Calculated properties

1. CoAuAgSn₂ (space group P3m1), FM ordering: DFT (PBEsol) magnetic moment per atom 0.01 μB per atom
2. Ba₂SrFe₃O₉ (space group P3̄m1), [112̄0]–[11̄00] shear strain: +2.25%: r2SCAN+rVV10 magnetic moment per atom 0.80 μB per atom
3. FeCoPd₆ (space group P4/mmm), ε_biax = -0.75% in the (001) plane: DFT (PBEsol) magnetic moment per atom 0.89 μB per atom
4. MnCr₄Al (space group F4̄3m), lattice fixed to that of WCr₄Al: DFT (r2SCAN) magnetic moment per atom 0.24 μB per atom
5. Fe₂MnPd (space group Fm3̄m): DFT (r2SCAN) magnetic moment per atom 2.54 μB per atom
6. VCrFe (space group P4/nmm): TM (remark: doubtful) magnetic moment per atom 0.48 μB per atom
7. Tl₂MnSnTe₄ (space group I4̄2m), ε_biax = +2% in the (001) plane: hybrid DFT (HSE06) magnetic moment per atom 0.00 μB per atom
8. BaNi3Si (space group P4/nmm), on the lattice of BaAu3Si: DFT (PBEsol) magnetic moment per atom 0.07 μB per atom